Crystal; Space group; Case; Functional; Cell volume per atom [A^3/atom]
BaCa3O4; Cmmm, No. 65; P = 6 GPa; SevenNet-0 (machine-learned potential); 15
Mo6Ru7; R-3m; -; PET-OMat-S (machine-learned potential); 15
BaAuGa2; Cmcm, No. 63; -; SOGGA; 24
Nb2NiAl3; R-3m, No. 166; -; hybrid DFT (HSE06); 15